Simulation summary

PBE predicts that corundum-type In2O3 (space group R-3c) has a length of lattice vector a of 5.565 Å, a c-axis length of 14.72 Å, a mass density of 7.007 g/cm³, a nearest-neighbor distance averaged over all atoms of 2.151 Å and an average distance between In and its 6 nearest neighbours of 2.218 Å. When it is measured, a = 5.487, c = 14.51 Å (α, corundum) and the density is 7.31 g/cm³ (corundum type, calculated from cell).
PBE gives monoclinic ordered Al2Sn0.5Ge0.5SiO7 (space group Cm, No. 8) a mass density of 3.931 g/cm³, a nearest-neighbor distance averaged over all atoms of 1.734 Å, a length of lattice vector a of 10.11 Å, a b-axis lattice constant of 7.832 Å, a c-axis length of 6.472 Å and an interaxial angle β in the conventional cell of 107.2 degrees.